Simulation summary

Formula  Space group  System  Theory  Band gap of the r2SCAN starting point for G0W0 [eV]
Cu2In2O5  P21212  start: r²SCAN  DFT (r2SCAN)  1.05